DFT results

Mn2Os3Si(0001) surface (P-62m) by DFT (r2SCAN) => surface formation energy 1.99 J m-2
Hf3ZrN4 (Pm-3m), (310) surface by DFT (r2SCAN) => surface formation energy 2.17 J m-2
Y5NbWO12 (C2), (11-1) surface by DFT (r2SCAN) (remark: may be polar) => surface formation energy 1.34 J m-2
Ho2ScHfRe6Ir2(10-13) surface (P3m1) by DFT (r2SCAN) => surface formation energy 2.62 J m-2
Pd2Cu8AgAu13(001) surface (Cmm2) by DFT (r2SCAN) => surface formation energy 0.89 J m-2
NaAl3 (P63/mmc), (10-10) surface by DFT (r2SCAN) => surface formation energy 0.63 J m-2
cubic perovskite SrZrO3(100) surface by DFT (r2SCAN) => surface formation energy 1.17 J m-2
HfMoC2(10-10) surface (P63/mmc) by DFT (r2SCAN) => surface formation energy 2.94 J m-2
NaCaBiWO6 (R3), (10-14) surface by DFT (r2SCAN) => surface formation energy 0.71 J m-2
CuScS2(20-1) surface (C2/m) by DFT (r2SCAN) => surface formation energy 0.44 J m-2
Mn2Fe7Si3(010) surface (P-1) by DFT (r2SCAN) => surface formation energy 1.71 J m-2
ZrCrSi(001) surface (P4/nmm) by DFT (r2SCAN) => surface formation energy 2.00 J m-2
Sb4OS3Br4(201) surface (P1) by DFT (r2SCAN) => surface formation energy 0.08 J m-2
Au2AsP2(001) surface (C2/m) by DFT (r2SCAN) => surface formation energy 0.83 J m-2
Rh2ZrSn(111) surface (I4/mmm) by DFT (r2SCAN) => surface formation energy 1.67 J m-2
Bi4Ti3O12(110) surface (I-43d) by DFT (r2SCAN) => surface formation energy 0.75 J m-2
Hf2N (Pnnm), (111) surface by DFT (r2SCAN) => surface formation energy 2.19 J m-2
NaCl-type MgTe(311) surface by DFT (r2SCAN) (remark: perhaps lowered by a distortion) => surface formation energy 0.39 J m-2
Y5Ge4Se14(001) surface (P1) by r2SCAN+rVV10 (remark: may be polar) => surface formation energy 0.56 J m-2
Cs2Ba4CuZn4Ge4Si25(112) surface (I-4) by DFT (r2SCAN) => surface formation energy 0.91 J m-2
Tl2GaAlTe4 (I-42m), (100) surface by r2SCAN+rVV10 => surface formation energy 0.31 J m-2
SrMgB2O5(100) surface (P21) by DFT (r2SCAN) => surface formation energy 0.78 J m-2
Ce2ThO6(110) surface (Immm) by DFT (r2SCAN) => surface formation energy 0.89 J m-2
Ta6Ga2Ge9As(100) surface (C2) by DFT (r2SCAN) => surface formation energy 1.74 J m-2
La23TcO24(O2)12 (Pm), (010) surface by DFT (r2SCAN) => surface formation energy 0.64 J m-2
In2(CN2)3(02-21) surface (R-3c) by r2SCAN+rVV10 => surface formation energy 0.76 J m-2
Ca2ZnGe2O7(101) surface (P-421m) by DFT (r2SCAN) => surface formation energy 0.85 J m-2
LaPd3S4(211) surface (Pm-3n) by DFT (LDA) => surface formation energy 0.95 J m-2
Sc2Hf2ZrGe3(110) surface (Cmcm) by DFT (r2SCAN) => surface formation energy 1.72 J m-2
Ba2Y2O5(120) surface (Pbam) by DFT (r2SCAN) (remark: may be polar) => surface formation energy 1.18 J m-2
MgTi6Ru7(10-11) surface (R-3) by DFT (r2SCAN) => surface formation energy 2.77 J m-2
Sc2InB3 (P-3m1), (0001) surface by DFT (r2SCAN) => surface formation energy 0.41 J m-2